Within HSE06 hybrid DFT, Rh7Ni2 (10-10) [P-31m, trigonal] (slab thickness = 7.9 Å) is found to have a D(E) averaged from about 0.2 eV below to about 0.2 eV above EF of 0.521 states/eV per atom, a spin polarisation near the Fermi level of -47.47 % and a largest local spin magnetic moment μ_spin of 1.468 μB. A Lu atom occupying an Ag lattice site in L1₂-ordered Pt3Ag (substitution level 1/8) was studied in DFT (PBEsol), where its a-axis lattice constant equals 3.952 angstrom, its mean distance between the dopant and its 12 nearest neighbours equals 2.809 angstrom and its relative change in volume per atom equals 0.960 %. The (100) surface of SrPdZnSn2 [P4/nmm] (6.8 Å film) was studied in r²SCAN+D3(BJ) (remark: doubtful), where its D(E) averaged from about 0.2 eV below to about 0.2 eV above EF equals 0.611 states/eV per atom. Within r²SCAN+rVV10, a Ti atom occupying a Nb lattice site in 2H-NbSe2 (substitution level 1/8) (remark: doubtful: the cells may be in different spin or electronic states, so their differences needn't come from the stated change) is found to have an a-axis lattice constant of 3.477 angstrom and a relative change in volume per atom of 0.829 %. Within r2SCAN meta-GGA, Al3Ga3S6Te2Se [Cm, monoclinic] is found to have an average electron effective mass of 0.36 mₑ. RhPt8Pd2 [C2/m, monoclinic] was studied in WC, where its D(E) averaged from about 0.4 eV below to about 0.4 eV above EF equals 1.581 states/eV per atom. Within r2SCAN meta-GGA, As substituting for N (site 1 of 2) in β-Cr2N [P-31m] (11.1% As) is found to have a D(E) averaged from about 0.4 eV below to about 0.4 eV above EF of 0.851 states/eV per atom. Within HSE06 hybrid DFT, a Br atom occupying a S lattice site in ullmannite-type IrSbS (substitution level 1/8) (remark: doubtful) is found to have a theoretical largest gap near EF of 1.650 eV, a M_tot per cell of 0.000 μB and a largest local spin magnetic moment μ_spin of 0.000 μB. Within DFT (PBEsol), Mg3La4Ge [P4/mmm, tetragonal] is found to have a D(E) averaged from about 0.4 eV below to about 0.4 eV above EF of 0.948 states/eV per atom. A Pd atom occupying a Ni lattice site in HNiOF [R3m, rhombohedral] (substitution level 1/7) was studied in HSE06 hybrid DFT (remark: doubtful: it includes the strain energy of another functional's geometry), where its energy of substitution equals 3.21 eV. Within vdW-DF2, La2Rh2Ga (1 1 0) [Cmce, orthorhombic] (slab thickness = 10.1 Å) is found to have a vacuum work function of 2.72 eV. InAl4As3Sb2 (1 0 0) [C2, monoclinic] (slab thickness = 4.7 Å) was studied in DFT (PBEsol), where its surface energy equals 1.08 J/m^2. Within r2SCAN meta-GGA, ScS [P63/mmc, hexagonal] is found to have an a-axis lattice constant of 3.641 angstrom and a lattice parameter c of 12.37 angstrom. Y2Sc4As3Te3 [P-1, triclinic] was studied in HSE06 hybrid DFT, where its ΔHf equals -1.58 eV per atom. Within optPBE-vdW, a thin (110)-oriented layer of Mn2As (around 8 angstroms thick, outermost manganese swapped out for cobalt) (remark: doubtful) is found to have a vacuum work function of 4.92 eV. Within r2SCAN meta-GGA, FeCoRh2As4 [Cc, monoclinic] is found to have an average distance between Co and its 10 nearest neighbours of 2.632 angstrom and an average distance between Fe and its 10 nearest neighbours of 2.627 angstrom.